Calculated properties

A neutral La antisite on the Cu site (LaCu) (4-fold site) in La2AgCu3Al4 (space group No. 115) (30-atom simulation cell) was studied in GGA-PBEsol, where its density of states within about 0.4 eV of the Fermi energy equals 0.544 states/eV per atom.
Within GGA-PBEsol, Ni5CuGe2 (space group No. 55) is found to have a density of states within about 0.4 eV of the Fermi energy of 0.504 states/eV per atom.
Ca-site Sr (SrCa) (site 2 of 3) in Ca5AuZn4 (space group No. 123) (x_Sr = 10%) was studied in GGA-PBEsol, where its density of states within about 0.4 eV of the Fermi energy equals 0.682 states/eV per atom.
Within vdW-DF-cx, Sr4Ir4Ga2SiGe (space group No. 107) is found to have a density of states within about 0.4 eV of the Fermi energy of 0.468 states/eV per atom and a formation energy referenced to the P4mm phases of Sr2Ir2GaGe and Sr2Ir2GaSi of -1.003 meV/atom.
Within r²SCAN, In-site Pb (PbIn) (site 1 of 2) in Y9In3O2 (space group No. 164) (sublattice concentration 1/6) is found to have a density of states within about 0.4 eV of the Fermi energy of 0.807 states/eV per atom.
Within r²SCAN+SOC, a neutral Te antisite on the Y site (TeY) (next to 3 Se and 3 Te) in Y8ZnTe4Se3 (space group No. 166) (32-atom simulation cell) is found to have a density of states within about 0.4 eV of the Fermi energy of 0.338 states/eV per atom.
Ti-site Ta (TaTi) in WTiC2 (space group No. 25) (sublattice concentration 1/8) was studied in r²SCAN+SOC, where its density of states within about 0.4 eV of the Fermi energy equals 0.643 states/eV per atom.
Within SCAN, a neutral Hf vacancy defect (VHf) (site 1 of 3) in Hf3TaAl2C2 (space group No. 156) (32-atom simulation cell) is found to have a density of states within about 0.4 eV of the Fermi energy of 0.341 states/eV per atom.
Within HSE, Ge-site In (In_{Ge}) (next to 1 Ge, 4 Si, 1 V and 4 W) in VW2Ge3Si3 (space group No. 107) (sublattice concentration 1/12) is found to have a density of states within about 0.4 eV of the Fermi energy of 0.237 states/eV per atom.
Within r²SCAN, Mg substituting for Ti (site 2 of 3) in Ti4Mo3Al9 (space group P4/mmm) (1 in 8) is found to have a density of states within about 0.4 eV of the Fermi energy of 0.583 states/eV per atom.
Within GGA-PBEsol, a neutral Ba-on-Sr antisite in Ba2SrCa (space group F-43m) (32-atom cell) is found to have a density of states within about 0.4 eV of the Fermi energy of 1.416 states/eV per atom.
Within GGA-PBEsol, Co-site Ti (TiCo) in Heusler MnCo2Si (space group No. 225) (sublattice concentration 1/16) (remark: doubtful) is found to have a density of states within about 0.4 eV of the Fermi energy of 0.505 states/eV per atom, an electron spin polarization in an energy window around EF of 32.88 %, a total spin magnetic moment of the cell of 35.69 Bohr magnetons and a largest on-site spin moment of 2.850 Bohr magnetons.